Formula  Space group  Case  Method  Remark  Result
F in place of one Al atom 1.1 Å below the Al-terminated Al3Ti(110) surface  -  F relaxes off the site  rev-vdW-DF2  this method missed its lab check on pure metals  F-for-Al substitutional energy with μ(F) = E(HF, gas) − ½E(H2, gas) and μ(Al) = E(solid Al) per atom 0.55 eV; segregation energy E_seg with respect to the same type of site at a depth of 4.0 Å (negative if this site is favoured) -1.00 eV
baddeleyite-type HfO2  -  Ta interstitial (Ta_i), charge -2, spin 1/2, about C1 symmetry, nucleus: Ta with 5 O at 2.12 to 2.22 Å and 3 Hf at 2.56 to 2.84 Å, part of the defect and with the most spin  HSE  transition-metal guests' couplings missed their lab check; this charge is never the stable one; the orbital term is left out, and may be large; the isotropic part lacks core polarization; in a test radical the isotropic part was over 25% off the all-electron value  ¹⁸¹Ta anisotropic hyperfine parameter b (A∥ = a + 2b) 40.2 MHz
bare Mo(110) versus bare amorphous HfO2  -  initial uptake of MoCl5 after the inhibitor aniline (100 Pa; a layer with a one-molecule gap in each cell wherever it stays), precursor pressure at the surface 10 Pa  transition-state theory on rev-vdW-DF2//r2SCAN+rVV10 (no better than guessing on published processes)  this method missed its lab check on sticking probabilities; first steps on ideal surfaces, not a film's selectivity; one patch of a glass that a learned potential made; this approach missed its lab check on selectivity; uptake on Mo(110) may be too high; uptake on bare HfO2 may be too high  log10 of the uptake rate on Mo(110) over that on bare HfO2 (250 °C) 0.0; log10 of the uptake rate on Mo(110) over that on bare HfO2 (400 °C) 0.0; log10 of the uptake rate on Mo(110) over that on bare HfO2 (550 °C) 0.0
displacement of 4 H2O from aqueous [Bi(H2O)8]³⁺ by one C2H4NO2⁻ anion to form [Bi(C2H5NO2)(OH)(H2O)3]²⁺  -  ligand, in any protonation state: glycinate  ωB97M-V/SMD//B3LYP-D4 with no outer waters  this method missed its lab check; the method's mean absolute error on like measurements is 8.1 log units  log10 of the association constant at 25 °C 19.4; standard Gibbs free energy of reaction at 25 °C -110.8 kJ mol⁻¹
one indium atom on an unsupported 1T-phase TiS2 monolayer with one sulfur vacancy on the upper side  -  as adsorbed, incident from above, supercell with 47 atoms in the sheet  r2SCAN+rVV10  -  work function on the side with the atom 5.21 eV
N on O's site in amorphous In-Ga-Zn oxide (In:Ga:Zn = 2:3:1)  -  at an O site originally bonded to Ga at 1.87 Å, Ga at 2.04 Å, In at 2.26 Å, In at 2.41 Å  r²SCAN  a learned potential made the glass; not checked against measurements, and a related check on crystals missed; a single hole may be bound too weakly; one site in one model; may include the glass's own relaxation  effective correlation energy U_eff 0.28 eV
ZnSe  -  substitutional Co on the Zn site (Co_Zn)  r2SCAN with HSE06 band edges  this method missed its lab check on levels  ZPL (h⁺ capture at q = -1) 2.22 eV; Franck-Condon shift d_FC for capture of a hole by a center of charge -1 0.22 eV; avg. phonon energy (h⁺ capture at q = -1) 21 meV; HR factor S, lower limit (h⁺ capture, charge state -1) 10.2; classical nonradiative hole-trapping barrier (defect charge -1 before capture) 4.69 eV; spectral width of the emission at room temperature (h⁺ capture, initial q = -1) 0.26 eV
hydroxylated α-cristobalite SiO2(101) with 4.9 single silanols per nm²  -  reaction O-HfCl3* + tBuOH → O-HfCl2(OtBu)* + HCl (co-reactant's ligand exchange; following O-H* + HfCl4 → O-HfCl3* + HCl; the grafted Hf is bonded to one O and one OH of the surface), 1.63 nm² supercell  transition-state theory on r2SCAN+rVV10  this method missed its lab check on barriers; the products lie above the transition state  base-10 logarithm of the rate constant (s⁻¹) at 100 °C, with the adsorbed state as the initial state 2.6; base-10 logarithm of the rate constant (s⁻¹) at 200 °C, with the adsorbed state as the initial state 4.6; base-10 logarithm of the rate constant (s⁻¹) at 300 °C, with the adsorbed state as the initial state 6.0; base-10 logarithm of the rate constant (s⁻¹) at 400 °C, with the adsorbed state as the initial state 6.9
Ru  P6_3/mmc  Pt_Ru at the (0001) I1 stacking fault  r²SCAN  -  Bader charge of Pt at the site nearest the fault plane -0.57 e; nearest-neighbor distance of Pt on the site nearest the fault plane 2.692 angstrom; net atomic charge of Pt from Bader analysis, far from the fault -0.56 e; Pt nearest-neighbour distance far from the fault plane 2.668 angstrom; defect relaxation volume away from the fault, in the bulk-like region 1.6 Å3
ZnInGaO4  R3m  substitutional Ge on the In site (Ge_In)  r²SCAN  -  shortest Ge–O bond length, q = +1 1.95 angstrom; Δr(Ge) from the lattice site, q = +1 0.01 angstrom
GaN  -  Ga self-interstitial (Ga_i), charge +2, spin 1/2, about C3v symmetry, nucleus: N with 4 Ga at 1.95 to 1.97 Å, 2.73 Å from the atom with the most spin, mean of 3 alike  HSE  -  ¹⁴N principal hyperfine coupling constant (smallest in magnitude) 30.3 MHz; ¹⁴N principal hyperfine coupling constant (middle by magnitude) 30.3 MHz; largest-magnitude principal value of the ¹⁴N hyperfine tensor 41.9 MHz; core spin-polarisation contribution to the ¹⁴N Fermi contact term -3.25 MHz
Al2O3/In0.5Ga0.5As(001) stack (cation-terminated substrate)  -  In atom (bonded to 3 O at 2.09 to 2.35 Å and 2 As at 2.66 to 2.84 Å; 0.2 Å into the In0.5Ga0.5As from the interface) in a stack  HSE06 ΔSCF  atoms' shifts narrowly missed their lab check; one small model of the interface; the alloy is an ordered stand-in  In 3d CLS vs. mean BE inside In0.5Ga0.5As 0.43 eV
solid Sn(dmae)2  -  molecular crystal, space group Aea2, 2 formula units per primitive cell  PBE0-D4//rev-vdW-DF2  the same calculation in rev-vdW-DF2 missed its lab check on differences between like compounds  ΔE_sub (static, no vibrations) 87.6 kJ mol⁻¹; latent heat of sublimation at 298 K 83.0 kJ mol⁻¹; D4 dispersion contribution to the static sublimation energy 86.3 kJ mol⁻¹
a-In–Ga–Zn–O with cation ratio In:Ga:Zn = 5:1:3  -  In atom (bonded to 5 O; 3.51 Å from the defect) at interstitial H (charge +1; as a hydroxyl; nearest metals Zn at 2.4 Å, In at 2.6 Å, Ga at 2.6 Å, In at 2.8 Å and In at 3.1 Å)  LAK on r2SCAN geometries  such values missed their lab check, which had only other elements; a learned potential made the glass  QCC C_Q for In-115 -164 MHz
clean (110)-oriented RuAl surface  -  Si atom (bonded to 4 Cl) of intact adsorbed SiCl4, surface concentration Γ = 1.00 nm⁻²  r2SCAN on r2SCAN+rVV10 geometries  at best metastable, as a reacted form is lower  Q_Bader of Si (ground state) 2.87 e; Bader charge on core-ionised Si, counting the hole's positive charge 1.92 e; Bader electron gain ΔN of the adsorbate in response to core ionization (overestimates the transferred charge) 0.90
reaction Ti(N(CH3)2)2Cl2* → Ti(N(CH3)2)2Cl* + Cl* on Al-terminated γ-TiAl(110)  -  -  harmonic transition-state theory on rev-vdW-DF2  this method missed its lab check on barriers  log10(k_f/s⁻¹) at 200 °C 7.4; log10(k_f/s⁻¹) at 300 °C 8.5; log10(k_f/s⁻¹) at 400 °C 9.2; common logarithm of the rate constant of the back reaction in s⁻¹ per site, at 300 °C and unit coverages 8.6; log10 γ at 300 °C, γ = reaction probability per gas-surface collision 0.0
tetragonal (P42/nmc) ZrO2 with Si on 6.25% of the cation sites  -  clamped to the polar phase's (001) plane at +1% biaxial strain, in its own lowest orientation, one quasi-random Zr30Si2O64 cell  GGA-PBEsol  not checked against measurements; the tetragonal cell is distorted, and is tetragonal only on average  mean electronic dielectric constant 5.32
gaseous Mo(allyl)(CO)2  -  name: (allyl)dicarbonylmolybdenum  ωB97M-V//ωB97X-D3(BJ)  a ground state's spin is unsure  cation relaxation energy (E_relaxed − E_neutral geometry) -0.65 eV; anion relaxation energy (E_relaxed − E_neutral geometry) -0.25 eV
gas-phase reaction TiF2(OH)2 → TiF(OH)2 + F  -  -  a collision-limit estimate on r2SCAN-D4//PBE0-D3(BJ)  not checked against measurements  log10 of an upper bound on the high-pressure rate constant in s⁻¹ at 200 °C -47.6; log10 of an upper bound on the high-pressure rate constant in s⁻¹ at 300 °C -36.4; log10 of an upper bound on the high-pressure rate constant in s⁻¹ at 400 °C -28.5
H-terminated Si(110) (one H per surface Si atom)  -  band of the bend of SiH bonded to three Si (6 modes per cell) at the reacting site before the step Si-H* + SiMe3(NMe2) → Si-SiMe3* + HNMe2, 1.3 nm² surface cell  GGA-PBEsol  -  harmonic band position averaged over modes with intensities as weights 587 cm-1
CH3NC(CH3)O* dissociation to CH3C(O)NCH2* + H* at the (111) surface of rhodium  -  -  harmonic transition-state theory on r2SCAN+rVV10//rev-vdW-DF2  the same calculation in rev-vdW-DF2 missed its lab check on barriers; the slab's lower magnetic state isn't used  log10(k_f/s⁻¹) at 200 °C 7.4; log10(k_f/s⁻¹) at 300 °C 8.3; log10(k_f/s⁻¹) at 400 °C 8.9; common logarithm of the rate constant of the back reaction in s⁻¹ per site, at 300 °C and unit coverages 5.7
α-Si3N4  -  Zn interstitial (Zn_i)  DD-RSH-CAM  a lower state may be missing; the guest may have taken a host atom's site; the carriers may be the host's own; a charge may not be stable; this method missed its lab check  E(-3/-4) - E_VBM 6.39 eV; E_CBM - E(-3/-4) 0.86 eV
amorphous WO3 with 4.1 OH per nm² (a model of tungsten's native oxide)  -  reaction O-[C3H9Si]* + HfCl4 → O-HfCl3* + [C3H9Si]Cl at a full inhibitor layer of (dimethylamino)trimethylsilane (bound by SiMe3(NMe2) + H* → SiC3H9* + C2H7N; 2.7 per nm²), 1.46 nm² cell  r2SCAN+rVV10  not checked against measurements; one patch of a glass that a learned potential made  ΔE_rxn (separated reactants → adsorbed products) 0.72 eV; net reaction energy with reactants and products at infinite separation 0.10 eV
a-InGaO (In:Ga = 3:1)  -  H atom (neighbours Ga at 1.55 Å (which has 3 O); nearest O at 2.52 and 2.55 Å) at an O vacancy holding one H (charge -1; as H on metal; the missing O was bonded to 1 In and 2 Ga; nearest metals Ga at 1.7 Å, Ga at 1.9 Å, In at 2.0 Å, In at 3.2 Å and Ga at 3.2 Å)  HSE06 on r2SCAN geometries  such values missed their lab check, which had only other elements; a learned potential made the glass; it may ionize in a larger cell; metals trap two of the electrons, and in HSE06 such forms are almost never as stable as charge +1  ²H NMR quadrupolar coupling parameter C_Q 0.077 MHz; quadrupole asymmetry parameter η 0.05
O adatom defect on a suspended 1T-PtSe2 monolayer  -  -  r2SCAN+rVV10  not checked against measurements  binding energy of the free neutral atom to the sheet (positive if bound) 3.40 eV
Y-doped rutile TiO2 with 2 Y replacing Ti and 1 O vacancy per 8 formula units  -  most stable configuration found, (110)-oriented film, +2% in-plane biaxial strain, Imm2 symmetry, axes of the ideal rutile cell (a ≤ b), monodomain at 0 K and fixed strain  LDA  the same calculation in r2SCAN+rVV10 missed its lab check; for one orientation of the dopants; undoped rutile TiO2 comes out much too soft  mean static dielectric constant ε_0 48.6; static dielectric constant ε_s normal to the film plane 14.5; static dielectric constant ε_0 in the a direction 47.0; static permittivity in the b direction 47.0; static relative permittivity along the c axis 51.8
clean Mo(110)  -  full inhibitor layer of 1,2,4-triazole (bound by triazole → C2H3N3*), 1.54 nm² supercell, coverage of 2.6 molecules/nm²  rev-vdW-DF2//r2SCAN+rVV10  r2SCAN+rVV10 missed its lab check on layers' densities and losses  average energy change of the reaction per molecule -4.62 eV; reaction energy for reinstating the most weakly bound molecule in the layer -4.38 eV
a-TiO2 (4.1 OH/nm²)  -  reaction [C4H9S]* + TiCl4 → Cl* + [C4H9S]TiCl3 at a full inhibitor layer of butanethiol (bound by BuSH + OH* → C4H9S* + H2O; 2.7 per nm²), less one molecule per cell,, surface cell area 1.46 nm²  optB88-vdW//r2SCAN+rVV10  not checked against measurements; in the adsorbed product the ligand only bridges to the surface; one patch of a glass that a learned potential made  ΔE_rxn (separated reactants → adsorbed products) -1.17 eV
gas-phase reaction Si(CH3)3(NHSi(CH3)3) + Si(CH3)(OSiH3)3 → Si(CH3)4 + Si(CH3)3(NHSi(OSiH3)3)  -  second reactant: a molecular model of a methyl; surface modeled: a low-k organosilicate  PW6B95-D3(BJ)//ωB97X-D3(BJ)  not checked against measurements  activation enthalpy ΔH‡ at 298 K for the singlet pathway from isolated reactants 217.0 kJ mol⁻¹
F dopant at the O site of amorphous Ga-Zn-O with cation ratio Ga:Zn = 1:2  -  oxygen position formerly bound to one gallium (1.87 Å) and three zinc atoms (1.99, 2.20, 2.21 Å)  r²SCAN  a learned potential made the glass; not checked against measurements; one site in one model; in a larger cell the conduction band may take its electrons  E_CBM - E(+1/-1) -0.21 eV
aqueous [Zn(SO4)(H2O)5]  -  octahedral, singlet, ligand bound by 1 sulfuryl O; ligand, in any protonation state: sulfate  ωB97M-V/SMD//B3LYP-D4 with no outer waters  -  Wiberg bond order from Zn to the ligand's sulfuryl O 0.14; minimum Zn–water Wiberg bond order 0.10; max Wiberg BO for Zn–aqua bonds 0.11
vacuum-separated Hf0.5Zr0.5O2 (101) slab containing 5 cation planes and constructed from the tetragonal structure (space group P42/nmc)  -  indices based on a 3.6 × 3.6 × 5.2 Å unit cell, alternating Hf/Zr layers, 4 NH substituted for O per 45 Å² on each side  r2SCAN+rVV10  not checked against measurements  surface stress along the 7.16 Å cell edge (tensile positive) 3.43 N/m; transverse surface stress (90° to the 7.16 Å cell axis, tensile > 0) 3.68 N/m; absolute in-plane shear surface stress parallel to the 7.16 Å cell edge 0.98 N/m